Computed values

As2Se3 (space group C2/m), Au on As's site, on the 4i site with 3 Se neighbours at a mean 2.47 Å by r2SCAN+rVV10 with HSE06 band edges (remark: a lower state may be missing; this method missed its lab check on levels) => zero-phonon energy for electron capture at a centre of charge 0 0.58 eV, dFC (electron capture, initial charge state 0) 0.19 eV, average vibrational quantum for electron capture by a centre of charge 0 19 meV, S (Huang–Rhys, lower bound) for e⁻ capture at q = 0 9.7, classical CC-diagram barrier to nonradiative electron trapping by a defect of charge 0 0.20 eV, luminescence band width at 300 K for capture of an electron by the defect with charge 0 0.24 eV
hafnium zirconate (HfZrO₄) (space group Pc), La_{Hf}, polar orthorhombic phase, Hf and Zr in alternate (001) planes, charge +1, spin 1, about C1 symmetry, nucleus: Zr with 7 O at 2.03 to 2.28 Å, 8.3 Å from the atom with the most spin by DD-PBE0 on HSE06 geometries (remark: a lower, rearranged state exists; the defect's images may have set the spin's place; the isotropic part is numerically unsure by about 3 MHz; the isotropic part lacks core polarization) => isotropic hyperfine parameter a for zirconium-91 -6.94 MHz
ligand substitution [Ce(H₂PO₄)(H₂O)₇]²⁺ + H₂PO₄⁻ ⇄ [Ce(H₂PO₄)₂(H₂O)₆]⁺ + H₂O in aqueous medium, ligand, in any protonation state: phosphate by r2SCAN-D4/SMD//B3LYP-D4 with 12 explicit outer waters (remark: the same calculation in ωB97M-V/SMD missed its lab check; the method's mean absolute error on like measurements is 2.9 log units; Ce's f orbital was held fixed, which can move it by several kJ/mol) => log10 of the association constant at 25 °C 4.6
alpha-gallium mononitride, (B_{Ga}–Be_{Ga}) defect complex, charge 0, spin 1/2, about Cs symmetry, nucleus: Ga with 4 N at 1.92 to 2.01 Å, 2.01 Å from the atom with the most spin, mean of 2 alike by DD-PBE0 on HSE06 geometries => CQ(⁶⁹Ga) 19.8 MHz, spin density integrated over the atom's Voronoi cell -0.006 electrons
diffusion of the pair of substitutional Sn and a vacancy on Si sites along the (113) twin boundary in C54 TiSi2, cell setting with a < b < c by RPBE (remark: not checked against measurements) => migration barrier along [11̄0] 1.62 eV, migration activation energy in-plane, at right angles to [11̄0] 2.38 eV, minimum migration barrier over directions, relative to the bulk value 0.79 eV, migration barrier in the easiest direction minus the bulk's, plus the segregation energy -1.71 eV
monoclinic hafnium dioxide (space group P2₁/c), (Sc_{Hf}–Hᵢ) defect complex, charge +1, spin 1/2, about C1 symmetry, nucleus: Hf with 7 O at 2.02 to 2.26 Å, 2.15 Å from the atom with the most spin by HSE06 hybrid DFT => spin density integrated over the atom's Voronoi cell -0.013 electrons, l = 0 projected spin population in the atom's PAW sphere -0.001 electrons, p-projected spin magnetization within the atom's PAW sphere -0.001 electrons, d contribution to the site's PAW-sphere spin magnetisation -0.013 electrons
α-Al2O3 (space group R-3c), C on Al's site next to C on Al's site, charge +3, spin 1/2, about C1 symmetry, nucleus: O with 3 Al at 1.80 to 1.84 Å, 2.63 Å from the atom with the most spin by HSE06 hybrid DFT => ¹⁷O Fermi contact term -6.48 MHz, A_dip(¹⁷O) (A∥ = A_iso + 2A_dip) -5.04 MHz, ¹⁷O quadrupole coupling constant 3.83 MHz, asymmetry parameter η 0.31, spin density integrated over the atom's Voronoi cell 0.027 electrons, l = 0 projected spin population in the atom's PAW sphere 0.001 electrons
copper (Cu) (space group Fm3̄m), atomic P adsorbate on the (111)-oriented surface, P adsorbed at the close-packed B step (triangular microfacet), coordinated to 1 Cu at its base, 2 at its upper edge and 2 in the terrace, one adsorbate every 7.6 Å along the step, unreconstructed stepped (332) with 11.7 Å wide terraces by DFT (PBEsol) => z − z(unrelaxed step edge) -0.29 angstrom, lateral position relative to the bulk-terminated step edge (lower-terrace side positive) 1.93 angstrom, d_min(P-Cu) 2.28 angstrom